First-principles data

Calculations on orthorhombic Al6Co (space group Cmcm, no. 63) with r2SCAN yield an imaginary part of the interband dielectric function at 3 eV of 27 and an imaginary part of the interband dielectric function at 5 eV of 6.0.
With r2SCAN, we obtain for tetragonal Li4SSe (space group P4/mmm, no. 123) an elastic constant C11 of 81.4 GPa, an elastic constant C12 of 15.8 GPa, an elastic constant C13 of 18.5 GPa, an elastic constant C33 of 79.2 GPa, an elastic constant C44 of 32.4 GPa and an elastic constant C66 of 30.1 GPa.
Calculations on monoclinic RhSe4V (space group Cm, no. 8) with r2SCAN+rVV10 yield a 4d orbital population per Rh atom (occupied states) of 7.9, a band center ε_4d − EF of occupied Rh states of -3.36 eV, a 3d orbital population per V atom (occupied states) of 3.8, a band center ε_3d − EF of occupied V states of -2.65 eV, a 4p orbital population per Se atom (occupied states) of 4.3 and a band center ε_4p − EF of occupied Se states of -3.51 eV.
Calculations on triclinic C13H12MnN8 (space group P-1, no. 2) with r2SCAN+rVV10 yield a mean Bader charge on manganese atoms of 1.53 e, a mean Bader charge on carbon atoms of 0.14 e, a mean Bader charge on nitrogen atoms of -0.54 e and a mean Bader charge on hydrogen atoms of 0.07 e.
Calculations on tetragonal AgAuCaSi2 (space group I-4m2, no. 119) with r2SCAN yield an imaginary part of the interband dielectric function at 0.5 eV of 22, an imaginary part of the interband dielectric function at 0.75 eV of 18, an imaginary part of the interband dielectric function at 1 eV of 21, an imaginary part of the interband dielectric function at 1.25 eV of 12, an imaginary part of the interband dielectric function at 1.5 eV of 11 and an imaginary part of the interband dielectric function at 2 eV of 6.8.
With HSE06, we obtain for orthorhombic Ba3Cl2O4Te (space group Amm2, no. 38) a computed smallest direct gap of 5.00 eV, a computed Eg (with SOC) of 4.67 eV and a computed smallest same-k valence-to-conduction gap with SOC of 4.94 eV.
With r2SCAN+rVV10, we obtain for C16H18Cl2N4 (space group P-1) a splitting of the top two valence bands of 0.29 eV.
Calculations on CuMg3Sn2S8 (space group Imm2) with r2SCAN yield a mean atoms-in-molecules (AIM) basin volume for Cu of 14.7 Å³, a mean atoms-in-molecules (AIM) basin volume for Mg of 5.8 Å³, a mean atoms-in-molecules (AIM) basin volume for Sn of 14.7 Å³ and a mean atoms-in-molecules (AIM) basin volume for S of 28.7 Å³.